PBEsol (partly with r2SCAN force constants) + T-matrix and Boltzmann transport run on cubic InP (F-43m), Mo-on-In substitution, charge +1, 2 unpaired electrons, no free-carrier scattering (remark: the same calculation in r2SCAN missed its lab check on dopants that give free carriers; the defect's scattering is probably a little low; leaves out scattering by the defect's spin or reorientation) finished: lattice thermal conductivity at room temperature for a defect concentration of 1 × 10¹⁷ cm⁻³ = 51.1 W m⁻¹ K⁻¹, lattice component of the thermal conductivity at room temperature with 1 × 10¹⁸ defects per cm³ = 50.4 W m⁻¹ K⁻¹, phonon contribution to the thermal conductivity at room temperature with 1 × 10¹⁹ defects per cm³ = 45.0 W m⁻¹ K⁻¹, lattice contribution to the thermal conductivity at room temperature with 1 × 10²⁰ defects per cm³ = 27.4 W m⁻¹ K⁻¹, κL at room temperature with 1 × 10²¹ defects/cm³ = 13.2 W m⁻¹ K⁻¹
PBEsol + dilute-defect thermodynamics with r2SCAN vibrations run on AlRe2 (I4/mmm), Re vacancy (remark: the same calculation in r2SCAN missed its lab check on diffusion in compounds) finished: log10 of the equilibrium defect site fraction (per lattice site) at 400 °C, on-stoichiometry = -19.5, base-10 logarithm of the equilibrium number of defects per lattice site at 400 °C in off-stoichiometric material with 0.2 at.% excess aluminum = -17.0, base-10 logarithm of the equilibrium number of defects per lattice site at 400 °C in off-stoichiometric material with 0.2 at.% excess rhenium = -21.9
r2SCAN+rVV10 run on hydroxylated m-HfO2(-111), OH_t = 2.3 nm⁻² and OH_br = 2.3 nm⁻² (t = terminal, br = bridging), reaction O-H* + MoF6 → O-MoF5* + HF (first ligand exchange), 1.31 nm² cell (remark: not checked against measurements; includes a rearrangement after desorption; other bonds change too) finished: desorption energy of the gas-phase product = -0.22 eV
RPBE run on isolated Cu adatom on Cu(100) with 0.25 ML of Sn substituted into the surface layer (remark: not checked against measurements; the adatom is partly embedded, or the surface buckles under it; the added element's arrangement is assumed) finished: adatom migration barrier for hopping in the most favourable direction = 0.421 eV
HSE06-D3(BJ)//r2SCAN+rVV10 with a ωB97M-V cluster correction run on hydrogen-terminated silicon (111) with one Si-H bond per top-layer atom, etch step (*Si)SiH2F + HF(g) + H2O(g) → *SiH + H2O(g) + SiH2F2(g) (HF breaking the last Si-Si back bond, with H2O as the proton's relay), 1.15 nm² cell (remark: not checked against measurements) finished: simultaneous adsorption energy of both reactant molecules (below zero when bound) = -0.73 eV, relative energy of the separated products (separated reactants = 0) = -1.28 eV, ΔE (separated reactants → adsorbed products) = -1.72 eV, product desorption energy (total for both gas molecules) = 0.44 eV
transition-state theory on r2SCAN+rVV10 run on amorphous Si3N4 with 4.3 NH2 and 4.3 NH per nm², reaction N-H* + Mo(MeCp)(CO)2(NO) → N-Mo(CO)2(NO)* + MeCpH (Mo(MeCp)(CO)2(NO) = dicarbonyl(methylcyclopentadienyl)(nitrosyl)molybdenum) at a full inhibitor layer of acetylacetone (enol) (bound by Hacac + NH2* → C5H7O2* + NH3; 3.4 per nm²), 1.16 nm² cell, gas at 10 Pa (remark: not checked against measurements; from a constrained structure, not a true saddle; its edge-sharing tetrahedra may be unusually reactive; one patch of a glass that a learned potential made; the final products' energy is unknown; the slab has a lower form; with estimated vibrations) finished: base-10 logarithm of the per-site net rate in s⁻¹ at 150 °C, assuming no competing reactions = -63.1, base-10 logarithm of the per-site net rate in s⁻¹ at 250 °C, assuming no competing reactions = -51.5, base-10 logarithm of the per-site net rate in s⁻¹ at 350 °C, assuming no competing reactions = -43.6
r²SCAN run on CoSi2 (Fm-3m), interstitial Sn (Sn_i) diffusion finished: QTAIM charge of Sn in the ground-state configuration = 0.53 e, magnetic moment of the tin atom in the minimum-energy configuration = 0.0 μ_B, ΔV_rel (ground state) = 21.8 Å3, closest Sn-Co contact in the lowest-energy structure = 2.41 Å, closest Sn-Si contact in the lowest-energy structure = 2.53 Å
r2SCAN+rVV10 run on Dy-doped tetragonal (P42/nmc) HfO2 with Dy on 12.5% of cation sites and compensating vacancies on 3.12% of O sites, stress-free, one quasi-random Hf28Dy4O62 cell (remark: the tetragonal cell is distorted, and is tetragonal only on average) finished: mean qB(Dy) = 2.22 e, mean qB(Hf) = 2.73 e, mean qB(O) = -1.38 e
harmonic transition-state theory on rev-vdW-DF2 run on the reaction Ir(acac)2* → Ir(acac)* + acac* on Ir(111), acac: acetylacetonate (remark: this method missed its lab check on barriers; the barrier may be too low, as DFT didn't follow the whole path; DFT didn't follow the whole path; the saddle is mainly another motion than the bond's breaking) finished: log10 of the forward rate coefficient in s⁻¹ at 200 °C = 5.5, log10 of the forward rate coefficient in s⁻¹ at 300 °C = 7.2, log10 of the forward rate coefficient in s⁻¹ at 400 °C = 8.4, log10 of the reverse rate constant in s⁻¹ at 300 °C, per site at unit coverages = 5.0
HSE06 run on Hg11K3 (Immm), r2SCAN structure, axes a < b < c finished: ⟨vF⟩ = 7.20 ×10⁵ m/s
HSE06 on r2SCAN geometries run on amorphous Ga2O3, Ga atom (neighbours O at 1.84, 1.89, 1.92 and 2.11 Å; H at 1.71 Å; nearest metal Ga at 2.90 Å; 1.71 Å from the defect) at an O vacancy holding one H (charge 0; as H on metal; the missing O was bonded to 4 Ga; nearest metals Ga at 1.6 Å, Ga at 2.0 Å, Ga at 2.2 Å, Ga at 2.2 Å and Ga at 3.3 Å) (remark: not checked against measurements; a learned potential made the glass; it may ionize in a larger cell; this method's Ga and In couplings were 30 to 70% too small in two measured radicals; the isotropic part lacks core polarization; this form is never the stable one in HSE06) finished: Fermi contact term of the ⁶⁹Ga nucleus = 482 MHz, principal value of A(⁶⁹Ga) with the smallest magnitude = 462 MHz, intermediate-magnitude principal value of the ⁶⁹Ga hyperfine tensor = 463 MHz, gallium-69 principal hyperfine parameter A of largest magnitude = 523 MHz
HSE06 ΔSCF on r2SCAN geometries run on amorphous indium-zinc oxide (1:1 In:Zn), Zn atom (neighbours O at 1.90, 1.93, 1.94 and 2.05 Å; nearest metal Zn at 2.81 Å; 3.14 Å from the defect) at interstitial H (charge +1; as a hydroxyl; nearest metals Zn at 2.3 Å, Zn at 2.5 Å, In at 2.7 Å, Zn at 2.7 Å and In at 2.9 Å) (remark: not checked against measurements; a learned potential made the glass; includes a lasting rearrangement of the glass; without the cell's charged background, about 0.2 eV higher per unit of positive charge) finished: Zn 2p core-level binding energy shift relative to the Zn average in the defect-free film = 0.19 eV